Computed values

| Formula | Case | Functional | Remark | Energy change on splitting the molecule into two hydroxyl groups [eV] |
|---|---|---|---|---|
| incorporated water (one molecule, as H2O or two hydroxyls) in low-density InGaZnO₄ glass (ρ = 5.24 g·cm⁻³) | at a site beside a void where it rests at charge 0 as two hydroxyls, with O bonded to Ga at 1.89 Å, In at 2.20 Å, and O bonded to Zn at 2.11 Å, Zn at 2.12 Å, In at 2.28 Å | DD-PBE0 | a learned potential made the glass; not checked against measurements, and a related check on crystals missed; one site in one model; includes a lasting rearrangement of the glass | -0.22 |